r2SCAN+D3(BJ)+SOC gives NaCl-type indium arsenide an electronic DOS in a window of about ±0.4 eV centered on the Fermi energy of 0.513 states/eV per atom. DFT (r2SCAN) gives Nb3W3Ga2 (space group R32) an electronic DOS in a window of about ±0.4 eV centered on the Fermi energy of 0.874 states/eV per atom and an alloy formation enthalpy from the Pm3̄n parent compounds W₃Ga and Nb₃Ga of 0.756 meV/atom. r2SCAN+SOC predicts that a neutral copper-on-palladium antisite defect in PdCu₂ (space group I4/mmm) (27-site supercell) has an electronic DOS in a window of about ±0.4 eV centered on the Fermi energy of 0.280 states/eV per atom. DFT (PBEsol) gives Ca₅Al₄ (space group C2/m) an electronic DOS in a window of about ±0.4 eV centered on the Fermi energy of 0.759 states/eV per atom. DFT (r2SCAN) predicts that RuNi (space group P3m1) has an electronic DOS in a window of about ±0.4 eV centered on the Fermi energy of 1.286 states/eV per atom. DFT (PBEsol) gives Y₄SnN₂S (space group P6̄m2) an electronic DOS in a window of about ±0.4 eV centered on the Fermi energy of 0.322 states/eV per atom. HSEsol gives a neutral Zn vacancy in La8AuZn2 (space group P-1) (33-atom cell) an electronic DOS in a window of about ±0.4 eV centered on the Fermi energy of 0.950 states/eV per atom. r2SCAN+rVV10 gives La₄NiGa₃ (space group Pmm2) an electronic DOS in a window of about ±0.4 eV centered on the Fermi energy of 0.912 states/eV per atom. hybrid DFT (HSE06) gives TaPt6Ga (space group P4/mmm) an electronic DOS in a window of about ±0.4 eV centered on the Fermi energy of 0.179 states/eV per atom. hybrid DFT (HSE06) gives an arsenic-on-silicon substitution in Mo₆GaSi (space group Pm3̄) (1-in-4 replacement) an electronic DOS in a window of about ±0.4 eV centered on the Fermi energy of 0.381 states/eV per atom. hybrid DFT (HSE06) predicts that neutral interstitial hydrogen in La₂Au₆Al (space group P3̄m1) (27-site supercell) has an electronic DOS in a window of about ±0.4 eV centered on the Fermi energy of 0.370 states/eV per atom. DFT (PBEsol) predicts that neutral interstitial carbon in Cr₅B₂Ge (space group I4/mcm) (32-site supercell) has an electronic DOS in a window of about ±0.4 eV centered on the Fermi energy of 0.981 states/eV per atom. SOGGA gives a neutral Ga vacancy in Ba3Ga2 (space group P4/mbm) (40-atom cell) an electronic DOS in a window of about ±0.4 eV centered on the Fermi energy of 1.235 states/eV per atom. AM05 predicts that Rh2Ni2AsP (space group P4mm) (remark: doubtful: the average over energy may be far from the value at the Fermi level itself, and can even change the other way) has an electronic DOS in a window of about ±0.4 eV centered on the Fermi energy of 0.231 states/eV per atom. r2SCAN+SOC predicts that CaAgZn₄ (space group F4̄3m) has an electronic DOS in a window of about ±0.4 eV centered on the Fermi energy of 0.379 states/eV per atom. HSE03 gives neutral interstitial carbon in Au₉Ag₂Sn (space group P4/mmm) (24-site supercell) an electronic DOS in a window of about ±0.4 eV centered on the Fermi energy of 0.270 states/eV per atom.